Compound & Symmetry & System & Functional & Remark & Result & experiment \\
\hline
trigonal Sn2GeSeTe2(11-20) slab & No. 156 & slab thickness = 6.4 Å & DFT-LDA & - & IP 4.91 eV & - \\
cubic intermetallic SrMg(1 1 0) slab & No. 221 & slab thickness = 11.8 Å & DFT (PBE) & - & surface energy γ 0.49 J m⁻² & - \\
tetragonal nickel gallium silicide (Ni6GaSi) & No. 123 & substitutional Pt impurity at the Ni site (next to 8 Ni and 4 Si), doped with 16.7% platinum & DFT (PBEsol) & doubtful: the k-mesh, or the interpolation on it, may be too coarse & spin polarization around the Fermi energy -15.40 %; total spin magnetic moment of the cell 0.622 μB; maximum atom-resolved spin moment 0.133 μB & - \\
cubic Al (aluminium) & No. 225 & (1 1 1) surface plane, slab thickness = 9.2 Å & rSCAN & - & D(E) averaged from about 0.2 eV below to about 0.2 eV above E_F 0.435 states/eV per atom & - \\
orthorhombic Sb2Te3 (antimony tritelluride) & No. 62 & two-dimensional (2D) nanosheet, thickness of 2 layers & HSEsol & - & theoretical minimum vertical band gap 0.955 eV & - \\
trigonal strontium aluminum silicide (SrAl2Si2) & No. 164 & neutral Al on the Si site, 30-atom simulation cell & PBE+D3(BJ) & - & D(E) averaged from about 0.4 eV below to about 0.4 eV above E_F 0.209 states/eV per atom & - \\
MgCdTe2 & R3m & (11-20) surface, 9.2 Å film & DFT (PBEsol) & - & CBM depth below vacuum 3.67 eV & - \\
cubic intermetallic MgAg2Al(1 1 0) slab & No. 225 & slab thickness = 4.6 Å & DFT (PBEsol) & doubtful: it includes the strain energy of another functional's geometry & surface energy γ 0.93 J m⁻² & - \\
zircon-type hafnium orthosilicate & - & - & DFT-LDA & doubtful & electron effective mass m* 3.03 m₀ & - \\
rocksalt indium(III) nitride & - & - & PET-OMAD-S (machine-learned potential) & - & ΔH_f 0.15 eV/atom & InN (P63mc): formation enthalpy -0.0881 eV/atom \\
BaSrCa8 & P4/m & (110) surface, 6.2 Å film & DFT-LDA & - & vacuum work function 1.59 eV & - \\
3R graphite (carbon) & - & neutral H interstitial, 32-atom supercell at -0.75% (0001) epitaxial strain & DFT-LDA & doubtful & total spin magnetic moment of the cell 0.401 μB; maximum atom-resolved spin moment 0.018 μB & - \\
MgO (magnesia) & - & (10-10)-oriented film, thickness ~14 Å, Cd replacing the outermost Mg atoms & DFT (PBEsol) & - & theoretical minimum vertical band gap 1.506 eV & - \\
MgSiN2 & R-3m & (11-20) surface, 8.5 Å film & DFT (PBEsol) & - & surface energy γ 2.37 J m⁻² & - \\
orthorhombic scandium nickel silicide (ScNiSi) & No. 62 & - & PW91+SOC & - & D(E) averaged from about 0.4 eV below to about 0.4 eV above E_F 0.524 states/eV per atom & - \\
diamond cubic elemental silicon & No. 227 & - & rSCAN & - & theoretical VBM–CBM gap 0.77 eV & band gap 1.11 eV (300 K) \\
Pd2PtNi3Ge2Si & Pm & - & RPBE & - & D(E) averaged from about 0.4 eV below to about 0.4 eV above E_F 0.312 states/eV per atom; enthalpy of mixing ΔH_mix from the Pm end members Pt3Ni3Ge2Si and Pd3Ni3Ge2Si -12.04 meV/atom & - \\
MgSnO2 & Pm & - & rev-vdW-DF2 & - & a-axis lattice constant 6.587 Å; lattice constant b 4.092 Å; lattice constant c 7.113 Å & - \\
VO2 (vanadium(IV) oxide) & - & (100)-oriented film, thickness ~11 Å, Se replacing the outermost O atoms & DFT (PBEsol) & - & D(E) averaged from about 0.2 eV below to about 0.2 eV above E_F 0.460 states/eV per atom; spin polarization around the Fermi energy 82.89 %; maximum atom-resolved spin moment 1.288 μB & - \\
Pb3GeSSe2Te & - & two-dimensional (2D) nanosheet & DFT (PBE) & - & ΔH_f -0.37 eV/atom & - \\
trigonal Mo3TiS4Te4 & No. 156 & - & DFT (PBE) & - & D(E) averaged from about 0.4 eV below to about 0.4 eV above E_F 0.369 states/eV per atom & - \\
monoclinic Al6P5As & No. 6 & neutral P vacancy defect (site 3 of 5), 24-atom simulation cell & DFT (PBEsol) & - & theoretical largest energy gap near the Fermi level 0.411 eV; theoretical E_LUMO − E_HOMO 0.000 eV & - \\
rhombohedral ordered LiMg0.5Zn0.5Ag2(10-10) slab & No. 166 & slab thickness = 6.6 Å & DFT (PBE) & - & surface energy γ 0.82 J m⁻² & - \\
orthorhombic ruthenium platinum oxide (Ru3PtO8) & No. 65 & substitutional N impurity at the O site (site 2 of 3), doped with 3.12% nitrogen & DFT (PBE) & doubtful: the average over energy may be far from the value at the Fermi level itself, and can even change the other way & D(E) averaged from about 0.4 eV below to about 0.4 eV above E_F 0.511 states/eV per atom & - \\